{"formula": "Hf3N2O3", "sg": "Cmcm, #63", "case": "uniaxial [100] strain of -1.5%", "xc": "DFT-PBE", "mean electron mass [electron masses]": 0.87}
{"formula": "KCo2SnF9", "sg": "C2/c, #15", "xc": "PBE+U", "largest spin moment on one atom [μB]": 3.230}